formula & symmetry & case & method & remark & result \\
\hline
FeIr$_{2}$Pt & - & thin (100)-oriented layer, approx. thickness 8 Å, Ru instead of the outermost Fe & MS-B86bl & doubtful & work function 5.31 eV \\
AsOY(100) slab & Imm2 & film thickness 5.9 Å & SG4 & doubtful: it includes the strain energy of another functional's geometry & surface energy 1.04 J/m2 \\
OSc$_{2}$Sn$_{2}$Ti$_{2}$ & I4/mmm & - & DFT (r2SCAN) & - & density of states within about 0.2 eV of the Fermi level 0.860 states/eV per atom \\
LiO$_{4}$PZn(100) slab & I$\bar{4}$ & film thickness 7.1 Å & optB88-vdW & - & ionization energy 7.60 eV \\
SiN2 & Pa-3 & (001) surface, 4.4 Å film & TASK & - & ionization energy 5.71 eV \\
RhPt2 & I41/amd & (001) surface, 11.6 Å film & r2SCAN+rVV10 & doubtful: it includes the strain energy of another functional's geometry & surface energy 2.79 J/m2 \\
Br$_{3}$Rh & C2/m & atomically thin sheet, 1L & DFT (r2SCAN) & - & ionization energy 6.40 eV \\
Ti$_{4}$Zn & I4/mmm & tantalum substituting for titanium (next to 12 Ti), 1 out of 20 & hybrid DFT (HSE06) & - & density of states within about 0.4 eV of the Fermi level 0.787 states/eV per atom \\